compound & symmetry & case & functional & result & lab value \\
\hline
orthorhombic CrThSe$_{3}$ & No. 62 & - & r2SCAN meta-GGA & density 7.26 g/cm³; energy above competing phases 3 meV/atom; cohesive energy 4.92 eV/atom & - \\
monoclinic NaNpO$_{4}$ & No. 12 & - & r2SCAN meta-GGA & density 6.23 g/cm³; energy above competing phases 63 meV/atom; cohesive energy 5.34 eV/atom & - \\
orthorhombic BeB$_{7}$ & No. 46 & - & r2SCAN meta-GGA & density 2.35 g/cm³; energy above competing phases 12 meV/atom; cohesive energy 5.97 eV/atom & - \\
rhombohedral LiZnAuO$_{2}$ & No. 160 & - & r2SCAN+rVV10 & density 8.13 g/cm³; cohesive energy 3.81 eV/atom & - \\
monoclinic TlInTeSe & No. 8 & - & rev-vdW-DF2 & density 6.48 g/cm³; energy above competing phases 43 meV/atom & - \\
LaBiSb4 & P21/m & - & r2SCAN meta-GGA & density 7.09 g/cm³; energy above competing phases 27 meV/atom; cohesive energy 3.23 eV/atom; states at Fermi level 0.26 per eV per atom & - \\
rhombohedral Sc$_{2}$O$_{3}$ (scandium oxide) & No. 167 & spin polarization neglected & r2SCAN meta-GGA & density 3.92 g/cm³; cohesive energy 7.14 eV/atom & Sc2O3 (Ia-3): density 3.86 g/cm³ (calculated theoretical (pore-free) density), cohesive energy 7.07 eV per atom (heats of formation) \\
hexagonal Mo$_{3}$Ni$_{3}$BP$_{2}$ & No. 189 & - & r2SCAN meta-GGA & density 8.57 g/cm³; cohesive energy 5.29 eV/atom; states at Fermi level 0.73 per eV per atom & - \\
hexagonal BaRh$_{3}$Pb$_{2}$ & No. 191 & - & r2SCAN meta-GGA & density 10.48 g/cm³; energy above competing phases 65 meV/atom; cohesive energy 4.28 eV/atom; states at Fermi level 0.49 per eV per atom & - \\
MnCo2Ga2 & P-3m1 & - & r2SCAN meta-GGA & density 7.53 g/cm³; energy above competing phases 133 meV/atom; cohesive energy 3.76 eV/atom; states at Fermi level 0.50 per eV per atom & - \\
tetragonal LuOI (lutetium oxyiodide) & No. 129 & - & r2SCAN+D3 & density 7.77 g/cm³; energy above competing phases -84 meV/atom & - \\
hexagonal GdCuAl & No. 189 & - & r2SCAN meta-GGA & density 7.11 g/cm³; energy above competing phases -39 meV/atom; cohesive energy 4.28 eV/atom; states at Fermi level 0.51 per eV per atom & - \\